Simulation summary

Calculations on the gas-phase dissociation SiH2Ph → SiHPh + H with PBE0-D3(BJ)//ωB97X-D3(BJ) (remark: not checked against measurements) yield a bond dissociation energy at 0 K of 2.87 eV.

Calculations on Ru<sub>i</sub> in macedonite (PbTiO<sub>3</sub>) with r²SCAN (remark: this charge state isn't settled) yield a Bader charge of the Ru atom (defect charge +3) of 1.29 e and a Bader charge of the Ru atom (defect charge +2) of 0.80 e.

Calculations on an O atom (bonded to 1 In, 1 Ga and 1 Zn at 1.83 to 2.18 Å) in a-InGaZnO<sub>4</sub> (cooling rate 270 K/ps) (quenched, defect-free, sample ID 3) with r²SCAN (remark: such values missed their lab check; a learned potential made the glass) yield a quadrupole coupling C_Q of ¹⁷O of -4.37 MHz and a field-gradient asymmetry η of 0.86.

With PBEsol + Boltzmann transport with a constant mean free path, we obtain for tetragonal LiRuSn<sub>4</sub> (I4/mcm) (r²SCAN geometry) (remark: the same calculation in r2SCAN missed its lab check; so anisotropic that a polycrystal's value can lie far from the mean) an ordinary weak-field Hall coefficient at 295 K (negative if electron-like) (field along a) of 6.73 ×10⁻¹⁰ m³/C, an ordinary weak-field Hall coefficient at 295 K (negative if electron-like) (field along c) of 14.8 ×10⁻¹⁰ m³/C and an ordinary weak-field Hall coefficient at 295 K (negative if electron-like) (averaged over directions) of 9.44 ×10⁻¹⁰ m³/C.

Calculations on atomic H on the Si-terminated C54-TiSi<sub>2</sub>(111) surface precovered with 8.8 Si atoms/nm² (periodic surface cell of 1.36 square nanometres) with rev-vdW-DF2 yield a shortest bond from adsorbate H to surface Si of 1.50 Å.

With r²SCAN+rVV10, we obtain for the band of the torsion of OH bonded to Si (the higher in wavenumber of 2 such; one mode per cell) at the reacting site after the step O-H* + SiPh(OMe)3 → O-SiPh(OMe)2* + MeOH on α-cristobalite SiO2(101) with 4.9 single silanols per nm² (1.6 nm² cell) (remark: not checked against measurements; the product may have lower forms) an infrared intensity (per cell, field normal to the surface) of 0.8 km/mol.

With r²SCAN, we obtain for Al at the coincidence interface of Ru(0001) with β-Si3N4(0001) (one solute atom per 1.58 nm², matched at 25:3 surface cells, rotated by 30°, Si3N4 strained by 2.6% and 2.6%) (remark: not checked against measurements; an idealized interface, with no sites tried inside the Si3N4; may not be fully relaxed) a free-surface segregation energy from a substitutional site in bulk Ru (negative if bound) (solute on the Ru fracture surface) of -1.11 eV.

Calculations on an additional aluminum atom in the amorphous Zn<sub>2</sub>SiO<sub>4</sub> matrix (defect charge +3, E<sub>F</sub> at mid-gap, mean over cells (lowest-energy site in each)) with r²SCAN (remark: not checked against measurements; a learned potential made the glass) yield a solution energy (against bulk Al) of -5.28 eV and a solution energy (against a free Al atom) of -8.87 eV.